Computed values

r²SCAN run on LuMoO4 (space group P-1) finished: electronic permittivity = 5.56
HSE06 run on Sn3O4 (space group P21/c) finished: volume = 16.9 Å³ per atom
r²SCAN run on Sc2ZrTe4 (space group C2/m) finished: formation energy = -1.30 eV per atom
r²SCAN run on HgCd4Te5 (space group R3m) finished: static dielectric constant = 12.9
r2SCAN, static, by perturbation theory run on Li2SiS3 (space group Cmc21) finished: largest static d for like polarisations = 4.44 pm/V, powder-averaged static d = 3.11 pm/V
r²SCAN run on Fe7Pt (space group Im-3m) finished: shear modulus = 83 GPa, Young's modulus = 218 GPa
r2SCAN+U run on PbCu6O2(SeO3)2Cl5 (space group C2/m) finished: magnetic moment = 0.00 μB per atom
r2SCAN+rVV10 run on CaGeTe2 (space group Pm) finished: shear modulus = 19 GPa, Young's modulus = 49 GPa
Eliashberg theory (on r2SCAN's linear response, with PBEsol's spin-orbit correction) run on CoNi2Sn4 (space group C2/m) finished: Sommerfeld coefficient γ in r2SCAN, with any correction for spin-orbit coupling = 11.60 mJ/(mol K²), superconducting temperature by anisotropic Eliashberg theory in r2SCAN, with any correction for spin-orbit coupling = 0.2 K, electron-phonon coupling λ in r2SCAN, with any correction for spin-orbit coupling = 0.37, superconducting temperature by isotropic Eliashberg theory in r2SCAN, with any correction for spin-orbit coupling = 0.1 K, London penetration depth without defects in r2SCAN, with any correction for spin-orbit coupling = 50 nm, coherence length without defects in r2SCAN, with any correction for spin-orbit coupling = 4170 nm
HSE06 run on ZnCr3(SO4)6 (space group R3) finished: largest atomic moment = 2.46 μB, magnetisation = 0.22 T, lead of parallel spins over the best other order = 2 meV per magnetic atom
Boltzmann equation in the hybrid HSE06 run on ordered Mg0.5Zn0.5S (space group P-4m2), temperature: 300 finished: mean lattice thermal conductivity at 300 K by the Boltzmann equation in HSE06 = 17.45 W/(m K), lattice thermal conductivity in its worst direction at 300 K by the Boltzmann equation in HSE06 = 14.93 W/(m K), ratio of the best direction's lattice thermal conductivity to the worst's at 300 K by the Boltzmann equation in HSE06 = 1.25, mean width of the phonons, as a share of their frequency, at 300 K by the Boltzmann equation in HSE06 = 0.94 %, share of the lattice thermal conductivity that is tunnelling between modes at 300 K by the Boltzmann equation in HSE06 = 0.53 %
Boltzmann equation in r2SCAN run on Ca2GeO4 (space group Imma) finished: share of the lattice thermal conductivity that is tunnelling between modes at 300 K by the Boltzmann equation in r2SCAN = 8.35 %, ratio of the best direction's lattice thermal conductivity to the worst's at 300 K by the Boltzmann equation in r2SCAN = 1.36, lattice thermal conductivity in its worst direction at 300 K by the Boltzmann equation in r2SCAN = 6.70 W/(m K), mean width of the phonons, as a share of their frequency, at 300 K by the Boltzmann equation in r2SCAN = 1.52 %, mean lattice thermal conductivity in r2SCAN at 300 K = 7.5 W/(m K); vs experiment: Ca2GeO4 (cunyite, Pnma): thermal conductivity = 0.03 W/(cm K) (298 K, Cr4+-doped laser crystal)
r²SCAN run on BaNi2Cu3 (space group Cmcm) finished: width of the hyperbolic range of photon energy = 0.00 eV, chroma C* = 4, lightness L* = 78.8, redness a* = 0.00, yellowness b* = 4, least plasma energy over polarisations = 1.88 eV
r²SCAN run on Ta4Mo (space group I4/mmm) finished: theoretical band gap = 0.00 eV
r²SCAN run on Ca2GaGeN (space group P21/m) finished: density = 3.89 g/cm³, energy above competing phases = -25 meV/atom, cohesive energy = 3.98 eV/atom
r²SCAN run on Nb3N2 (space group Immm), temperature: 300 finished: share of the heat-carrying phonons' scattering that is by four-phonon collisions at 300 K by the Boltzmann equation in r2SCAN = 21.6 %, free path beyond which half of the heat is carried at 300 K by the Boltzmann equation in r2SCAN = 41.4 nm
HSE06, on the structure from r2SCAN+U, of the electrons alone, at long wavelengths run on VO (space group Pmmn) finished: birefringence = 0.113, refractive index = 2.349
HSE06 run on SrGa2O4 (space group P21/c) finished: formation energy = -2.33 eV per atom
Meep, on r2SCAN with the gap of HSE06 run on La2NiPtO6 (space group P21/c) finished: contrast of the mask's dense lines = 99.9 %, mask's difference in best focus between two pitches = 15.8 nm
r²SCAN run on YAu2Si2 (space group I4/mmm) finished: coherence length without defects in r2SCAN = 5051 nm, London penetration depth without defects in r2SCAN = 46 nm, product of λ and the phonons' mean square energy = 154.8 meV², logarithmic mean energy of the phonons that couple in r2SCAN = 12.6 meV
DD-r2SCANH with spin-orbit coupling run on Ca4HgSe5 (space group R3m) finished: excess of the least direct gap over the band gap by DD-r2SCANH = 0.00 eV
HSE06 run on CoMnV4O12 (space group C2) finished: free path beyond which half of the heat is carried at 300 K by the Boltzmann equation in HSE06 = 6.6 nm, share of the heat-carrying phonons' scattering that is by four-phonon collisions at 300 K by the Boltzmann equation in HSE06 = 21.1 %
derived from AMSET without the carriers' screening of phonons (r2SCAN's bands fitted to HSE06's, with spin-orbit coupling), and from the phonons' Boltzmann equation (r2SCAN) run on Na2AuSb (space group Cmcm) finished: peak figure of merit with electrons at 600 K for the lattice scaled from 300 K = 1.20
G₀W₀@r2SCAN, with spin-orbit coupling where it matters, at 300 K run on Zn(N3)2 (space group C2) finished: density-of-states mass of the holes by G0W0 = 2.41 mₑ